Computed values

N vacancy near the Si<sub>3</sub>N<sub>4</sub>/Al<sub>0.25</sub>Ga<sub>0.75</sub>N interface, polar faces of Al<sub>0.25</sub>Ga<sub>0.75</sub>N, interface 2, Al<sub>0.25</sub>Ga<sub>0.75</sub>N (000-1) (N face)/amorphous Si<sub>3</sub>N<sub>4</sub>, d = 5.3 Å into the Si<sub>3</sub>N<sub>4</sub>, site bonded to 3 Si atoms; HSE (remark: one site in one model; one charge is only metastable; includes a wider rearrangement of the stack; a lower state of another sort isn't counted; this method missed its lab check); E<sub>t</sub> − E<sub>v</sub> (+1/0), Al<sub>0.25</sub>Ga<sub>0.75</sub>N: 4.55 eV; (+1/0) charge transition level below the CBM of Al<sub>0.25</sub>Ga<sub>0.75</sub>N: -0.83 eV; +1/0 CTL referenced to the VBM of amorphous Si<sub>3</sub>N<sub>4</sub>: 3.85 eV; trap depth below the conduction band of amorphous Si<sub>3</sub>N<sub>4</sub>, +1/0 transition: 0.59 eV
near-interfacial oxygen vacancy in the Al<sub>2</sub>O<sub>3</sub>/Al<sub>0.25</sub>Ga<sub>0.75</sub>N(0001) system, interface 2 between Al<sub>0.25</sub>Ga<sub>0.75</sub>N (N face, (000-1)) and amorphous Al<sub>2</sub>O<sub>3</sub>, 1.1 Å into the Al<sub>2</sub>O<sub>3</sub>; HISS (remark: one site in one model; a metastable level in HSE06; the defect moves or rebonds away from this site; the same calculation in HSE06 missed its lab check); E<sub>t</sub> − E<sub>v</sub> (+1/0), Al<sub>0.25</sub>Ga<sub>0.75</sub>N: 1.94 eV